At the r2SCAN meta-GGA level, ZrVZn (space group Imma) shows a calculated density of 6.71 g/cm^3, an energy above the convex hull of competing phases of 51 meV per atom, an atomization energy per atom of 4.11 eV/atom and a DOS(EF) of 0.76 per eV per atom.
At the r²SCAN+U level, the (110) surface of Mg7Ni2Mn7O16 (space group P-42m) shows a specific surface energy of 0.92 J m⁻².
At the r²SCAN+rVV10 level, triclinic Cs4CuGaTe4 (space group P-1, no. 2) shows a net spin moment of 0.00 μ_B/atom.
According to r²SCAN+DMFT at 600 K with a fixed double counting, orthorhombic Hf6CrMn3Ga2N2 (space group Ima2, no. 46) has a magnetic-ion share of the DMFT DOS at the gap edge where that share is smaller (0 if gapless or if a wide band sets the gap) of 0.00 %.
According to r2SCAN meta-GGA, rhombohedral CaAl2P2Te (space group R3m, no. 160) has a ΔEf of -0.91 eV/atom.
According to r²SCAN+rVV10, monoclinic NiFeAl2S5 (space group Cm, no. 8) has a ΔEf of -0.89 eV/atom.
According to r2SCAN meta-GGA, tetragonal HfCrSn2 (space group P4/nmm, no. 129) has a maximum magnetic moment on an individual atom of 3.48 Bohr magnetons, a volume magnetization μ0M of 0.00 T, an abs((N_↑ − N_↓)/(N_↑ + N_↓)) at EF of 0.00 % and an energetic preference for ferromagnetism over the lowest-lying alternative ordering of -293 meV per magnetic atom.
According to PBEsol+DMFT at 600 K with a fixed double counting, cubic V3Ni20P6 (space group Fm-3m, no. 225) (double counting: fixed, bands: pbesol, kelvin: 600) has a magnetic-ion share of the DMFT DOS at the gap edge where that share is smaller (0 if gapless or if a wide band sets the gap) of 0.00 %.